[r²SCAN] C5 Nb1 V1 W3 (P3m1): density = 12.05 g/cm3, mean NN distance = 2.173 Å, a-axis lattice constant = 2.927 Å, lattice parameter c = 14.04 Å, mean distance between the vanadium site and the 6 closest atoms = 2.142 Å
[r²SCAN] Ga1 Sn1 Sr1 Zn2 (Imm2): average volume per atom = 22 A^3/atom
[LDA] As1 Bi1 S1 Te2 (P2/m) (remark: doubtful: it includes the strain energy of another functional's geometry): ΔEf = -0.2 eV/atom
[PBEsol] ilmenite-type MgSnO3 (R-3): Hill shear modulus = 78.68 GPa, Hill-averaged Young's modulus = 201.4 GPa, C11 = 288.9 GPa, C12 = 124.2 GPa, C13 = 83.63 GPa, C33 = 228.9 GPa
[LDA] Sn2Si3C4Ge (R3m), at 3 GPa: density of states within about 0.2 eV of the Fermi energy = 0.117 states/eV per atom
[HSE06] MgAu2Se4 (I41/a): theoretical direct band gap = 0.850 eV
[LDA] Cu1 Mg1 Zn1 (I4mm): average volume per atom = 14 A^3/atom
[PET-OMat-S (machine-learned potential)] Co4 Ir1 (R-3m): C44 = 92.67 GPa, isotropic Poisson ratio (VRH) = 0.269, aggregate compressional wave velocity VP = 5.467 km/s, polycrystalline shear wave velocity = 3.072 km/s, Debye temperature from elastic constants = 445.6 K
[r2SCAN+D3(BJ)] Cs1 Cu1 S1 (Cmcm) (remark: doubtful: it includes the strain energy of another functional's geometry): ΔEf = -0.9 eV/atom
[SevenNet-0 (machine-learned potential)] Sc1 Sn1 Te1 (P4/nmm), ε_biax = +1% in the (001) plane, all other strains zero (remark: without LO-TO splitting): ω_max(Γ) = 189 cm⁻¹
[HISS] Al3 As2 N1 (Imm2): theoretical energy band gap = 0.9 eV
[TASK] Au1 In1 Sc2 (P4/mmm), under an applied pressure of 0.5 GPa: density of states within about 0.2 eV of the Fermi energy = 0.560 states/eV per atom
[TM] Ca2LaP2 (R-3m): theoretical energy band gap = 0.0 eV
[r²SCAN] In1 N4 Sc2 Y1 (Cmmm), ε_biax = +1% in the (001) plane, all other strains zero: theoretical energy band gap = 1.2 eV
[LDA] C1 Mo3 N3 Zr1 (Amm2), in the unit cell of ZrNb3CN3: theoretical energy band gap = 0.0 eV
[HSE06] Ca1 S1 Sn2 Sr1 Te3 (Pm) (remark: doubtful: the cells may differ in a second way, such as a distortion that only some of them made, so their differences needn't come from the stated change): theoretical energy band gap = 1.5 eV